Calculated properties

Q: What does rev-vdW-DF2 give for O₃ on bare t-W₂N(001) (β-Mo₂N structure type) (coverage 0.68 per nm², intact) (remark: the surface is metastable, as it has a lower form; at best metastable, as a reacted form is lower in r2SCAN+rVV10)?
A: The shortest bond from adsorbate O to surface W is 2.12 Å.